First-principles data

r2SCAN+rVV10 gives the (10-14) rhombohedral RhBO$_3$ surface (space group R-3c) an ionization potential (semilocal DFT) of 6.61 eV and a depth of the conduction band minimum below the vacuum level in semilocal DFT of 4.99 eV. r2SCAN+rVV10 gives the (110) half-Heusler IrTaGe surface an ionization potential (semilocal DFT) of 4.93 eV and a depth of the conduction band minimum below the vacuum level in semilocal DFT of 3.76 eV. r2SCAN+rVV10 predicts that the (001) alpha-PbO surface (space group P4/nmm) has an ionization potential (semilocal DFT) of 4.28 eV and a depth of the conduction band minimum below the vacuum level in semilocal DFT of 2.90 eV. r2SCAN+rVV10 gives the (010) monoclinic Ga$_2$S$_3$ surface an ionization potential (semilocal DFT) of 6.22 eV and a depth of the conduction band minimum below the vacuum level in semilocal DFT of 3.88 eV. r2SCAN+rVV10 predicts that the (01-12) delafossite GaCuO$_2$ surface (space group R-3m) has an ionization potential (semilocal DFT) of 5.10 eV and a depth of the conduction band minimum below the vacuum level in semilocal DFT of 3.79 eV. r2SCAN+rVV10 gives the (001) facet of monoclinic sodium lead mercury chloride (Na$_2$PbHg$_3$Cl$_{12}$) (space group C2/m) an ionization potential (semilocal DFT) of 7.89 eV and a depth of the conduction band minimum below the vacuum level in semilocal DFT of 6.06 eV. r2SCAN+rVV10 predicts that the (11-26) facet of rhombohedral thallium gallium fluoride (TlGaF$_6$) (space group R-3) has an ionization potential (semilocal DFT) of 10.09 eV and a depth of the conduction band minimum below the vacuum level in semilocal DFT of 6.48 eV. r2SCAN+rVV10 gives the (001) tetragonal Hg$_2$GeS$_4$ surface (space group I-4) an ionization potential (semilocal DFT) of 6.13 eV and a depth of the conduction band minimum below the vacuum level in semilocal DFT of 4.74 eV. r2SCAN+rVV10 predicts that the (011) surface of InSbO4 (space group P21/c) has an ionization potential (semilocal DFT) of 8.08 eV and a depth of the conduction band minimum below the vacuum level in semilocal DFT of 6.36 eV. r2SCAN+rVV10 gives the (11-20) trigonal ZrZn$_2$ON$_2$ surface (space group P3m1) an ionization potential (semilocal DFT) of 3.89 eV and a depth of the conduction band minimum below the vacuum level in semilocal DFT of 2.64 eV. r2SCAN meta-GGA gives the (10-10) facet of hexagonal cobalt gold oxide (CoAuO$_2$) (space group P6$_3$/mmc) (against: TiO2) an ionization potential (semilocal DFT) of 5.39 eV and a depth of the conduction band minimum below the vacuum level in semilocal DFT of 4.77 eV. r2SCAN+rVV10 predicts that the (112) facet of tetragonal silver bismuth chromium oxide (AgBiCr$_2$O$_8$) (space group I-4) has an ionization potential (semilocal DFT) of 7.19 eV and a depth of the conduction band minimum below the vacuum level in semilocal DFT of 5.66 eV.